Simulation summary

With DFT-HSE06, we obtain for a C-for-La substitution in A-type lanthanum(III) oxide (total magnetic moment 1 μB for q = -2 and 2 μB for q = -3, metastable configuration at q = -2) (remark: one charge is never the lowest (negative U); the same atoms are lower as another defect; such values missed their lab check) a lattice relaxation energy in charge state -2, starting from the relaxed structure of charge state -3 of 1.30 eV and a lattice relaxation energy in charge state -3, starting from the relaxed structure of charge state -2 of 1.21 eV. With DFT-r2SCAN, we obtain for an O atom (bonded to 1 In and 3 Zn at 1.93 to 2.11 Å) (the higher in coupling of 2 such) in amorphous indium zinc oxide with an atomic In:Zn ratio of 1:1 (melt-quench model no. 5, without defects) (remark: such values missed their lab check; a learned potential made the glass) a ¹⁷O NMR quadrupolar coupling parameter C_Q of -1.49 MHz and an asymmetry η_Q of the quadrupole coupling tensor of 0.58. With r2SCAN+rVV10//rev-vdW-DF2, we obtain for the reaction HCl* → Cl* + H* on Ni-terminated δ-Ni2Si(100) (axes b < a < c) precovered with 2.9 PF3 per nm² (1.05 nm² of surface per periodic cell) (remark: the same calculation in rev-vdW-DF2 missed its lab check on clean surfaces' barriers; the clean surface's value is doubtful) a ΔE_TS relative to the clean surface (gas-phase reference for both) of -0.03 eV. Calculations on an O atom (bonded to 3 Ga at 1.90 to 2.00 Å) in amorphous In-Ga oxide (In:Ga = 1:5) (defect-free, quenched sample 4) with DFT-r2SCAN (remark: such values missed their lab check; a learned potential made the glass) yield a ¹⁷O NMR quadrupolar coupling parameter C_Q of 3.53 MHz and an asymmetry η_Q of the quadrupole coupling tensor of 0.04. Calculations on a C atom (bonded to H and 2 C, and to Ti of the surface) of intact adsorbed MgCp2 on clean (100)-oriented TiN surface (θ = 0.86 nm⁻²) with RPBE ΔSCF on r2SCAN+rVV10 geometries (remark: its lab check passed, but had no case like this; partly dissociated, with a bond stretched by over 18%) yield a C 1s core-level binding energy (CLBE, Fermi-level reference, aligned to one measured peak) of 284.76 eV. With B3LYP-D4/C-PCM, we obtain for the oxidative attack of HO2⁻ on the Si–Si bond of the SiH2(SiH3)–SiH3 cluster model of Si in water (multistep oxidation, 1 extra explicit water, 1 M etchant) (remark: this method missed its lab check; with so few waters the barrier may be far off) a G(top) − G(bottom) at 25 °C for the two points that set the ωB97M-V barrier of 43.4 kJ/mol. With rev-vdW-DF2, we obtain for the band of the antisymmetric N-C stretch of CH3 bonded to N (mixed with the rock of CH3 bonded to N; one mode per cell) at the reacting site before the step NMe2* → NMe* + CH3* (earlier: NMe2 is adsorbed alone) on adsorbate-free Mo(110) (cell covering 1.1 square nanometres) a ⟨d⟩ of the stretching bonds of 1.474 Å. Calculations on wurtzite AlN co-doped with 25% Mg and 25% Hf on the cation sublattice, with the dopants filling adjacent basal planes one after another (no applied stress, Al24Mg12Hf12N48 supercell, polarization reversed uniformly by way of the layered hexagonal phase) with DFT-PBEsol (remark: not checked against measurements) yield a ferroelectric switching energy barrier of 38.5 meV per formula unit, an energy of the switched state relative to the initial state, with the dopant sites unchanged of 0.0 meV per formula unit and a P_sp (half the switching charge along c) of 117.8 μC/cm2. Calculations on a Zn-for-Al substitution in Al8SbAs7 (F-43m) (ordered alloy, 16e, local environment 3As+1Sb, average bond 2.49 Å) with DFT-HSE06 (remark: a further charge may be stable; not checked against measurements) yield a highest stable defect charge state of 0.00 e and a lowest thermodynamically stable charge state of -1 e. With DFT-HSE06, we obtain for a W interstitial defect in GaAs (gallium(III) arsenide) (charge +3, spin 3/2, about Td symmetry, nucleus: As with 4 Ga at 2.44 to 2.45 Å, 8.52 Å from the atom with the most spin, mean of 12 alike) a quadrupole coupling constant e²qQ/h of ⁷⁵As of 9.15 MHz, an asymmetry of the EFG tensor of 0.22 and a spin-up minus spin-down electron count in the atom's Voronoi cell of 0.002 electrons. Calculations on the gas-phase dissociative electron attachment e⁻ + SnMe3(NiPr2) → SnMe2(NiPr2)⁻ + CH3 with PBE0-D3(BJ)//ωB97X-D3(BJ) (remark: not checked against measurements) yield a thermochemical threshold at 0 K of 1.07 eV. Calculations on an O atom (bonded to 3 Ga; 2.90 Å from the defect) at an O vacancy holding one H (charge +1; as H on metal; the missing O was bonded to 1 In, 1 Ga and 1 Zn; nearest metals Ga at 2.1 Å, Zn at 2.1 Å, In at 2.7 Å, Ga at 2.7 Å and Zn at 3.1 Å) in amorphous In-Ga-Zn-O (In:Ga:Zn = 1:4:1) with HSE06 on r2SCAN geometries (remark: such values missed their lab check; a learned potential made the glass; the sign means little, as η is near 1) yield a ¹⁷O NMR quadrupolar coupling parameter C_Q of 4.22 MHz.